Computed values

HSE06 run on MgZn4SeTe4 (R3m), at 1 GPa finished: theoretical smallest direct gap = 1.758 eV
PET-OMat-S (machine-learned potential) run on Pt5Cu (P-62m) finished: shear modulus (Hill average) = 45.68 GPa, Young's modulus (Hill average) = 128.1 GPa, elastic constant C11 = 304.6 GPa, elastic constant C12 = 194.6 GPa, elastic constant C13 = 169.1 GPa, elastic constant C33 = 300.7 GPa
PBEsol run on AuSbO4 (I-4) finished: static permittivity = 8.1
PBEsol run on Mg2Zn2Se3S (Pc) finished: highest zone-centre vibration of the computed cell = 335.2 cm⁻¹, energy of mixing from MgZnS2 and MgZnSe2 in the Pna21 structure = 1.366 meV/atom